Computed values

With HISS, we obtain for Mg2C3 in Pnnm a calculated lowest direct band-gap energy E_dir of 3.889 eV.

Calculations on Zn₆SnO₈ in Fm-3m with SevenNet-l3i5 (machine-learned potential) yield a polycrystalline shear modulus in the Voigt-Reuss-Hill approximation of 48.97 GPa, a Young's modulus E in the Hill approximation of 131.5 GPa, a C11 of 181.1 GPa, a C12 of 117.7 GPa, a C44 of 65.53 GPa and an ω_max(Γ) of the simulation cell of 543.5 cm-1.

With r2SCAN, we obtain for Zr₂N in P-3m1 a N(E) within ~0.4 eV of EF of 0.729 states/eV per atom.

As measured, BiSeI (Pnma) has an optical gap of 1.28 eV (optical absorption). With WC, we obtain for BiSeI in Pnma a calculated E_gap of 1.44 eV.